DFT results

HSE06 gives a missing gallium atom paired with a missing phosphorus atom in zinc-blende GaP (charge +2, spin 1, about Cs symmetry, nucleus: P with 4 Ga at 2.36 to 2.37 Å, 7.63 Å from the atom with the most spin, mean of 2 alike) (remark: the isotropic part lacks core polarization) a ³¹P HFC A$_{xx}$ (principal value of smallest magnitude) of 7.30 MHz, a ³¹P A-tensor principal component of second-largest magnitude of 7.65 MHz and a strongest principal phosphorus-31 hyperfine coupling of 27.1 MHz.

HSE06 predicts that nitrogen replacing carbon paired with phosphorus replacing carbon in 4H-SiC [P6$_{3}$mc, hexagonal] (4H polytype, charge +1, spin 1/2, on the hexagonal site of C and the hexagonal site of C, about C1 symmetry, nucleus: P with 4 Si at 2.15 to 2.20 Å, part of the defect, 2.2 Å from the atom with the most spin) (remark: sensitive to the k-mesh; the isotropic part lacks core polarization) has a ³¹P HFC A$_{xx}$ (principal value of smallest magnitude) of 107 MHz, a ³¹P A-tensor principal component of second-largest magnitude of 110 MHz and a strongest principal phosphorus-31 hyperfine coupling of 118 MHz.